Calculations on NaCdZn2F8 (I-4, no. 82) with HSE06 yield a calculated band gap Eg of 0.12 eV.
With r²SCAN, we obtain for LaCo2In5 (Immm) a calculated band gap Eg of 0.00 eV.